Computed values

formula  space group  functional  resistivity ρ at 300 K [μΩ·cm]
tetragonal Al<sub>6</sub>TaTi  P4/mmm, tetragonal  DFT (r2SCAN)  16.0
hexagonal VNaB<sub>4</sub>  P6/mmm, hexagonal  DFT (r2SCAN)  16.2
orthorhombic TiAsTe  Immm, orthorhombic  DFT (r2SCAN)  51.5
ScCoAl5  P4/mmm  DFT (PBEsol)  10.9
hexagonal Pd<sub>3</sub>YH  P6<sub>3</sub>/mmc, hexagonal  DFT (r2SCAN)  9.2
tetragonal Ru<sub>2</sub>LaGe<sub>2</sub>  I4/mmm, tetragonal  DFT (PBEsol)  17.6
tetragonal PdTi<sub>2</sub>Sb<sub>3</sub>  P-4m2, tetragonal  DFT (r2SCAN)  59.3
BaNi2Si  P63/mmc  DFT (PBEsol)  22.9